First-principles data

crystal & symmetry & system & functional & remark & result \\
\hline
Li2HfN2 & P-3m1 & - & hybrid DFT (HSE06) & - & theoretical least direct gap 3.86 eV; theoretical band gap with spin-orbit coupling 2.89 eV \\
Sc$_{3}$Se$_{2}$Te$_{2}$ & C2/m & - & DFT (r2SCAN) & - & energy of formation -1.69 eV per atom \\
CrCuO$_{6}$Te & P4$_{2}$nm & temperature: 300 & Boltzmann equation in PET-OMat, on a structure that the potential relaxed and DFT didn't & without scattering by electrons or spins & mean lattice thermal conductivity at 300 K by the Boltzmann equation in a learned potential 16.45 W/(m K); lattice thermal conductivity in its best direction at 300 K by the Boltzmann equation in a learned potential 17.83 W/(m K); lattice thermal conductivity in its worst direction at 300 K by the Boltzmann equation in a learned potential 15.76 W/(m K); ratio of the best direction's lattice thermal conductivity to the worst's at 300 K by the Boltzmann equation in a learned potential 1.13; mean lattice thermal conductivity with one isotope of each element at 300 K by the Boltzmann equation in a learned potential 16.81 W/(m K); lattice thermal conductivity along a at 300 K by the Boltzmann equation in a learned potential 15.76 W/(m K) \\
AgAlCd$_{2}$Se$_{4}$ & I$\bar{4}$2m & - & AMSET without the carriers' screening of phonons (r2SCAN's bands fitted to HSE06's, with spin-orbit coupling) & - & share of polar phonons in the pure crystal's scattering of electrons at 600 K 95 %; ratio of the best axis's peak power factor with electrons at 600 K by AMSET to the worst axis's at that doping 1.0; peak power factor with electrons at 600 K by AMSET along the best axis 4.0 μW/(cm K²); conductivity with 10¹⁹ electrons per cm³ at 600 K by AMSET 147 S/cm; mobility with 10¹⁹ electrons per cm³ at 600 K by AMSET 92 cm²/(V s) \\
SY$_{2}$Zn & Cmcm & - & phonons alone in r2SCAN, at 300 K & - & mean free path of electrons at 300 K in r2SCAN 3.5 nm \\
Cu$_{2}$Se$_{3}$SiTeZn & Cm & - & strained cells' levels (r2SCAN, without spin-orbit coupling) & - & electrons' deformation potential 5.6 eV \\
SrBiO2Cl & Cmcm & - & strained cells' stresses (r2SCAN+rVV10) & - & longitudinal modulus, as AMSET was given it 81 GPa \\
MgHg2S3 & Imm2 & - & derived from AMSET without the carriers' screening of phonons (r2SCAN's bands fitted to HSE06's, with spin-orbit coupling), and from the phonons' Boltzmann equation (r2SCAN+rVV10) & - & peak figure of merit with holes at 600 K for the lattice scaled from 300 K 0.68 \\